| formula | symmetry | system | functional | remark | result |
|---|---|---|---|---|---|
| ordered In₀.₅Al₀.₅P₀.₇₅As₀.₂₅ | P3m1, no. 156 | (112̄0) surface, 10.1 Å film | DFT (r2SCAN) | - | surface energy 0.70 J/m2 |
| PdNi₂B | Cmcm, no. 63 | Ga_{B}, 1 in 6 | DFT (PBEsol) | - | DOS near EF (about ±0.4 eV) 0.780 states/eV per atom |
| Au₂CuZrTe₄ | Fmm2, no. 42 | - | DFT (PBEsol) | - | calculated band gap 0.00 eV |
| SrGeF | - | slab model of the (112̄0) surface, about 8 Å thick (on the ordered crystal's own axes), with Si for the outermost Ge | rMS-RPBEl | - | ionization potential (IP) 3.08 eV |
| NbWSSe3 | Pmn21 | sheet, 4 layers | rVV10 | - | DOS near EF (about ±0.2 eV) 0.477 states/eV per atom |
| Y8Ge5Sn | I-4 | neutral Sn-on-Ge antisite (site 1 of 2), 28-atom cell, from the pure elements | DFT (PBEsol) | - | ΔEf 0.40 eV |
| Ca4Ir | Pm-3m | neutral Ir vacancy, 40-atom cell | hybrid DFT (HSE06) | - | DOS near EF (about ±0.4 eV) 0.551 states/eV per atom |
| VPt₃Se₅Te₃ | P3m1, no. 156 | Bi_{Pt} (site 3 of 3), 1 in 9 | PBEsol+DMFT | - | largest long-lived d-shell local moment in the paramagnetic state 2.096 μB; largest instantaneous d-shell moment m_inst 2.561 μB |
| Pt₉CuZn₂ | P4/mmm, no. 123 | Li_{Zn}, 1 in 8 | DFT (r2SCAN) | - | substitutional energy -0.34 eV |
| NaLaNiWO₆ | P2₁/m, no. 11 | neutral Va_{O} (site 4 of 4), 40-atom cell | DFT (r2SCAN) | - | net spin magnetic moment per cell 6 μB; largest on-site spin moment 1.632 μB |
| CaHf₃Pd₁₂ | P4/mmm, no. 123 | W_{Hf} (site 1 of 2), 1 in 6 | optPBE-vdW | - | substitutional energy 3.89 eV |
| YTi₂Ir₂ | I4/mmm, no. 139 | (100) surface, 4.2 Å film | DFT (LDA) | doubtful: it includes the strain energy of another functional's geometry | surface energy 1.89 J/m2 |